Task: estimate the DFT-LDA result for a sheet of Ge2SSe in Pmc21 (2 layers) (remark: doubtful).
Answer: average electron effective mass 0.31 m_0

Q: What does DFT (PBEsol) give for ordered Hg0.4Zn0.6S in R3m?
A: The average electron effective mass is 0.07 m_0.

Task: estimate the PBE+D3(BJ) result for MgCdZn2O4 in Pm.
Answer: average electron effective mass 0.17 m_0

Task: estimate the r2SCAN meta-GGA result for Ca4PSbO in I4mm.
Answer: average electron effective mass 0.27 m_0

Q: What does r²SCAN+D3(BJ) give for ordered Hf0.8Zr0.2Se2 in C2/m (remark: doubtful)?
A: The average electron effective mass is 0.51 m_0.

Q: What does PBE+D3(BJ) give for a 2D sheet of SnPtSSe3 in Pm (1 layer)?
A: The average electron effective mass is 0.48 m_0.

Q: What does r²SCAN+rVV10 give for W2MoS4Se2 in Cm?
A: The average electron effective mass is 0.59 m_0.

Task: estimate the DFT (PBE) result for KLaTi2O6 (potassium lanthanum titanium oxide) in I-42m (remark: doubtful).
Answer: average electron effective mass 1.07 m_0

Task: estimate the DFT (PBEsol) result for In4AlP4Sb in I-4.
Answer: average electron effective mass 0.06 m_0

Task: estimate the DFT (PBE) result for Al2TaNbO8 (aluminum tantalum niobium oxide) in Cmmm.
Answer: average electron effective mass 0.91 m_0

Task: estimate the rev-vdW-DF2 result for ordered Hf0.5Zr0.5Cl4 in P2 (remark: doubtful).
Answer: average electron effective mass 5.83 m_0

Task: estimate the DFT (PBEsol) result for yttrium oxytelluride in I4/mmm (remark: doubtful).
Answer: average electron effective mass 1.96 m_0